{"compound": "polar tetragonal (P4mm) BaTiO3(001) slab between the (001) faces of two short-circuited vanadium electrodes", "system": "17 cation planes thick, ending in BaO, bcc V strained to fit the film, abrupt single-domain model, polarity named as it started, planes counted from the interface that the polarization points away from", "method": "r²SCAN+rVV10", "remark": "not checked against measurements; the electrode is strained by up to 5.9%; the film lost most of its polarization as it relaxed", "mean cation Bader charge in cation plane 7 [e]": 1.56, "mean cation Bader charge in cation plane 8 [e]": 2.26, "mean cation Bader charge in cation plane 9 [e]": 1.55, "mean cation Bader charge in cation plane 10 [e]": 2.25, "mean cation Bader charge in cation plane 11 [e]": 1.55, "mean cation Bader charge in cation plane 12 [e]": 2.25}
{"compound": "AlB2-type yttrium diboride", "space_group": "P6/mmm", "system": "r2SCAN lattice parameters and atomic positions", "method": "PBEsol + Boltzmann transport with a constant mean free path", "remark": "not checked against measurements", "transverse orbital magnetoresistance Δρ/ρ (averaged over three axes, with field times mean free path at 100 T nm) [%]": 0.31, "transverse orbital magnetoresistance Δρ/ρ (averaged over three axes, with field times mean free path at 1000 T nm) [%]": 19, "longitudinal orbital magnetoresistance Δρ/ρ (averaged over three axes, with field times mean free path at 100 T nm) [%]": 0.10, "longitudinal orbital magnetoresistance Δρ/ρ (averaged over three axes, with field times mean free path at 1000 T nm) [%]": 6.7}